Computed values

When an O vacancy holding two H (charge +1; as two H on metals; the missing O was bonded to 3 Ga and 1 Zn; nearest metals Ga at 1.8 Å, Ga at 2.0 Å, Ga at 2.4 Å, Zn at 2.5 Å and Ga at 3.5 Å) in In-Ga-Zn oxide (amorphous, 1:4:1 metal atomic ratio) is calculated with r2SCAN meta-GGA (remark: not checked against measurements; a learned potential made the glass; the structure isn't a minimum in HSE06; this form is never the stable one in HSE06), the overall ESR hyperfine broadening from In, Ga and H nuclei (standard deviation σ) is 19.1 mT, the root-mean-square width of the entire electron spin resonance spectrum arising from indium, gallium and hydrogen hyperfine interactions (neglecting the nucleus that broadens it most) is 1.8 mT and the unpaired-spin participation ratio relative to the cell size (about 170 atoms) is 0.028.
When the gas-phase dissociative ionization e⁻ + SiF3(NiPr2) → SiF2(NiPr2)⁺ + F + 2 e⁻ is calculated with r2SCAN-D4//ωB97X-D3(BJ) (remark: not checked against measurements), the minimum energy thermochemically required for the reaction at 0 K is 13.62 eV.